RPBE predicts that a single Mo adatom on W(110) covered by one pseudomorphic Au layer (remark: not checked against measurements; the added element's arrangement is assumed) has a hopping diffusion barrier in the easiest direction of 0.294 eV and a barrier for exchange with a surface atom of 0.282 eV.
r²SCAN+rVV10 predicts that a lone Cu adatom on an Mg-doped Cu(111) surface (1/4 of top-layer sites substituted) (remark: not checked against measurements; the added element's arrangement is assumed) has a hopping diffusion barrier in the easiest direction of 0.679 eV and a barrier for exchange with a surface atom of 0.918 eV.
r²SCAN+rVV10 predicts that a single Fe adatom on Mo(110) (remark: this method missed its lab check on barriers) has a hopping diffusion barrier in the easiest direction of 0.406 eV.
RPBE predicts that a lone Ru adatom on an Pd-doped Ru(0001) surface (1/4 of top-layer sites substituted) (remark: not checked against measurements; the added element's arrangement is assumed) has a hopping diffusion barrier in the easiest direction of 1.382 eV.